DFT results

When Sn_Sb (next to 3 K and 8 Rb) in Rb4KNaSb2 [P-6m2, No. 187] (substituted fraction x = 1/8) is calculated with HSEsol, the total spin magnetic moment of the cell is 1 μB and the highest spin moment of any atom is 0.539 μB.
We ran rVV10 on neutral v_Se (site 1 of 4) in In3GaTe2Se2 [P3m1, No. 156] (48-atom simulation cell) and found that its mean outward relaxation of the nearest neighbours around the defect is -0.501 Å and its maximum change in position of a host atom is 0.506 Å.
We ran HSEsol on Sr2PdAuIn4 [Amm2, No. 38] and found that its calculated band gap is 0.00 eV.
When ScZr4In5 [P4/mmm, No. 123] is calculated with PET-OMat-S (machine-learned potential), the compression modulus is 86 GPa.
When the (001) surface of Pd6Au5Ag [P2/m] (13.7 Å film) is calculated with HSE06 (remark: doubtful: it includes the strain energy of another functional's geometry), the γ_surf is 1.07 J/m².
When the (100) surface of FrAuI2Cl [I4/mmm] (4.1 Å film) is calculated with PBEsol, the ionization potential (IP) is 5.48 eV.
We ran PBEsol on Lu_Hf in HfSi2C3 [Imm2, No. 44] (substituted fraction x = 1/9) (remark: doubtful: the moment doesn't fit the electron count, so bands are partly filled on this k-mesh) and found that its total spin magnetic moment of the cell is 0.700 μB and its highest spin moment of any atom is 0.102 μB.
We ran r²SCAN on the MgBe2S3 (010) surface [Cc, No. 9] (t_film = 16.4 Å) and found that its ionization potential (IP) is 6.35 eV.
When the (11-20) surface of Ge5Si4C [R3m] (7.6 Å film) is calculated with LDA, the conduction band minimum below the vacuum level is 4.73 eV.
We ran PBEsol on Ti5Cr [Cmmm, No. 65] and found that its formation energy per atom is 0.02 eV/atom.
When Cl substituting for Te in 2H-WTe2 [P63/mmc] (1 in 16) is calculated with PET-OMat-S (machine-learned potential) (remark: doubtful: it includes the strain energy of another functional's geometry), the energy of substitution is 0.16 eV.
We ran optB86b-vdW+U+SOC on Co_Pt (5-fold site) in GdPt2Si2 [P4/nmm, No. 129] (x_Co = 25%) and found that its average DOS within approximately ±0.4 eV of the Fermi level is 0.509 states/eV per atom, its total spin magnetic moment of the cell is 14.23 μB, its highest spin moment of any atom is 6.862 μB and its largest magnitude of the atomic orbital moment μ_L is 0.009 μB.
We ran r²SCAN on Hf5ZrCo2 [Cm, No. 8] and found that its average DOS within approximately ±0.4 eV of the Fermi level is 1.123 states/eV per atom and its ΔH_mix relative to Zr3Co (Cmcm) and Hf3Co (Cmcm) is 2.723 meV/atom.
We ran PBEsol on Cd_Si in akimotoite (MgSiO3) [R-3, No. 148] (substituted fraction x = 1/8) and found that its total spin magnetic moment of the cell is 2 μB and its highest spin moment of any atom is 0.241 μB.
Experiment gives undoped In2O3 (Ia-3) an optical gap of 3.7 eV. We ran HSE06 on Pb_In (site 1 of 2) in cubic In2O3 (substituted fraction x = 1/16) and found that its calculated width of the largest electronic gap close to E_F is 1.890 eV and its calculated ε(lowest unoccupied) − ε(highest occupied) is 0.000 eV.
When the Bi3SbSe6 (010) surface [P2_1/m, No. 11] (t_film = 4.1 Å) is calculated with HSE06, the calculated direct gap E_g,dir is 2.204 eV.
When Ag_Zn (site 3 of 3) in Y2Au3Zn4Al [P-4m2, No. 115] (substituted fraction x = 1/16) is calculated with r²SCAN, the average DOS within approximately ±0.4 eV of the Fermi level is 0.447 states/eV per atom.
We ran PBEsol on neutral v_Al (site 2 of 2) in ScIn2Al2N5 [Cm, No. 8] (30-atom simulation cell, with respect to the elemental phases) (remark: doubtful) and found that its E_form is 7.05 eV.
When Zn_Ga (4-fold site) in Sr2Au4Ga3Ge [C222, No. 21] (substituted fraction x = 1/9) is calculated with LDA, the average DOS within approximately ±0.4 eV of the Fermi level is 0.415 states/eV per atom.
When Cd_Ga in Au3Ag3Ga [P6_3/m, No. 176] (substituted fraction x = 1/4) is calculated with PBEsol, the energy of substitution is -0.08 eV.
We ran HSE06 on the ZrInSeS (11-20) surface [R3m, No. 160] (t_film = 7.2 Å) and found that its average DOS within approximately ±0.2 eV of the Fermi level is 0.321 states/eV per atom.
When Zr substituting for Ta in 2H-TaSe2 [P63/mmc] (12.5% Zr) is calculated with r2SCAN+D3(BJ) (remark: doubtful: the cells may differ in a second way, such as a distortion that only some of them made, so their differences needn't come from the stated change), the average DOS within approximately ±0.4 eV of the Fermi level is 0.516 states/eV per atom.
We ran HSE06 on Sr2IrPt3Al4 [C222] and found that its average DOS within approximately ±0.4 eV of the Fermi level is 0.352 states/eV per atom.
When C_B in La3Rh9B2Ge [P-3m1, No. 164] (x_C = 25%) is calculated with r²SCAN, the average DOS within approximately ±0.4 eV of the Fermi level is 0.502 states/eV per atom.